DFT results

C in Fd-3m, Mg on C's site next to a vacancy of C, charge +1, spin 3/2, about C2h symmetry, nucleus: C with 3 C at 1.49 to 1.51 Å and 1 Mg at 2.10 Å, with the most spin, mean of 2 alike; PBEsol on HSE06 geometries (remark: a state with opposed spins is lower; the ground state is unsure; not a gapped ground state in this method); isotropic ¹³C hyperfine coupling a: 33.3 MHz; axial ¹³C hyperfine coupling b (A∥ = a + 2b): 16.7 MHz; net spin on the atom (in its Voronoi cell): 0.442 electrons
HfO2/SiO2/Si(001), Si atom (bonded to 1 P at 2.31 Å and 3 Si at 2.35 to 2.37 Å; bonded to the added P; 1.8 Å into the Si from the Si/SiO2 interface at the channel's lower face) at a Si dangling bond (backed by two Si and one O) with P in place of the Si (charge 0; 0.4 Å into the Si from the Si/SiO2 interface at the channel's lower face) in a stack; PBEsol ΔSCF on HSE06 geometries (remark: atoms' shifts narrowly missed their lab check; one small model of the interface; the frozen core made Si's shifts 12% too large in test molecules); core-level Si 2p binding-energy shift (relative to the same atom without the defect): 0.24 eV; initial-state part of the Si 2p shift (relative to the same atom without the defect): 0.29 eV; final-state (screening) part of the Si 2p shift (relative to the same atom without the defect): -0.05 eV
carbon incorporated interstitially at the coincidence phase boundary between Si-terminated, (111)-oriented CoSi2 and (0001)-oriented titanium, solute in its most stable interstice, coverage 1 atom per 0.86 nm², 7 surface cells matched to 12, twisted by 10.9°, Ti lattice strained -2.2% and -2.2%; DFT (r2SCAN) (remark: not checked against measurements; an idealized interface, with no sites tried inside the Ti; the partner has distorted; it's nearly two separate defects in one place; it has slipped into the other material's first layer; the host has moments that may be an artifact; the interface was relaxed in a higher electronic state); segregation energy from its most stable form, which pushes one Co off its site into an interstice, in bulk CoSi2 (negative if bound): -4.46 eV
CH3CH2I* → CH2CH2I* + H* on Mo(110) precovered with 10.7 F/nm², A = 1.12 nm²; r2SCAN+rVV10//rev-vdW-DF2 (remark: the same calculation in rev-vdW-DF2 missed its lab check on clean surfaces' barriers; the layer rearranges into a higher form than its reference, and a lower one may exist; an adsorbed state may be short-lived; the layer has a lower arrangement that the search missed; the barrier may be too high, as the path starts above the reactants' lowest state); reverse activation barrier from the separately adsorbed products: 1.06 eV
the reaction Ru(PhEt)(chd)* → Ru(PhEt)* + chd* on Ru(10-15) precovered with 1.2 PhEt per nm², 1.69 nm² cell, PhEt: ethylbenzene, chd: 1,3-cyclohexadiene; rev-vdW-DF2 (remark: this method missed its lab check on clean surfaces' barriers; close to its periodic image, so may depend on the cell's size); energy of the transition state relative to the gas-phase reactant: -4.84 eV; energy of the transition state less that on the clean surface, both relative to the gas: 0.17 eV
clean Pt(111), ordered monolayer of the alkyne C10H18 (R-C≡CH → RCC* + ½ H2, R = octyl), surface density 5 molecules per nm², 1 in each cell; rev-vdW-DF2 (remark: this kind of calculation missed its lab check); monolayer thickness (from the uncoated surface's top atom to the molecules', not counting H): 10.3 Å
Zn-on-Hf substitutional defect near the amorphous HfO2/amorphous InGaZnO4 heterointerface, a-HfO2 side of interface 2, 0.5 Å in, bonded to 8 O, EF = E_VBM of amorphous InGaZnO4, against elemental hcp Zn and hcp Hf; HISS (remark: one site in one model; includes a wider rearrangement of the stack; not converged with the cell's size; a hybrid's energy for a metal is a doubtful reference; not checked against measurements); formation energy (charge +2): 6.12 eV; formation energy (charge +1): 8.27 eV
MoP in No. 187, Nb in an interstitial position; optB86b-vdW on r2SCAN geometries (remark: not checked against measurements; it pushes an atom of Mo off its site); solution energy (against bulk Nb): 6.54 eV
isolated Al adatom at an Zn-alloyed B-type step edge on Al(111) (Zn in alternate edge sites); RPBE (remark: the same calculation in r2SCAN+rVV10 missed its lab check on barriers; the adatom is metastable, as it's lower once it enters or rearranges the surface; the added element's arrangement is assumed); hopping barrier on the upper terrace: 0.010 eV; hopping barrier along the step's foot: 0.325 eV; barrier for descending the step by a hop, from its upper edge: 0.196 eV; Ehrlich-Schwoebel barrier by a hop (descent saddle less terrace saddle): 0.186 eV; barrier for descending the step by exchange, from its upper edge: 0.196 eV; Ehrlich-Schwoebel barrier by exchange (descent saddle less terrace saddle): 0.186 eV
Y-substituted Pbca HfO2 (antipolar orthorhombic), Y/(all cations) = 6.25%, compensating O vacancy site fraction = 1.56%, on a (001) polar-phase template at +3% epitaxial strain, in its own energetically favored orientation, one Hf30Y2O63 quasirandom configuration; r2SCAN+rVV10; volume per cation site: 34.34 Å³; mean in-plane stress (positive if tensile): 10.7 GPa
amorphous SiO2 of ordinary density, built by bond switching, reaction Si-O + HBr → Si-Br + H-O of one molecule with one Si-O bond, at one 1.64 Å bond picked for a low transition state, with the attacked Si bonded to 4 O, and the leaving O to 2 Si at an angle of 113° to the bond; r2SCAN+rVV10 (remark: the glass is a bond-switching model); computed gap of the cell at Γ (before the molecule comes): 6.28 eV; computed gap of the cell at Γ (with the molecule beside it, before it reacts): 5.39 eV; computed gap of the cell at Γ (in the product): 5.85 eV
a shorted capacitor of wurtzite Al0.67Sc0.33N (0001) on Mo(110) and under Ti-ended TiN(111), 8 cation planes thick, ordered alloy with zigzag chains of the rarer cation, bcc Mo and rock-salt TiN strained to fit the film, abrupt single-domain model, polarized away from the top interface, at the interface that the polarization points away from; r2SCAN+rVV10 (remark: not checked against measurements; the top electrode is strained by up to 5.6%); distance from the film's outermost cations to the electrode's first plane: 2.46 Å; buckling of the electrode's first plane: 0.10 Å; Bader charge of the nearer half of the electrode: 5.88 e/nm²; mean Bader charge of the film's outermost N: -2.18 e; greatest height of the film's N beyond its outermost cations: 0.85 Å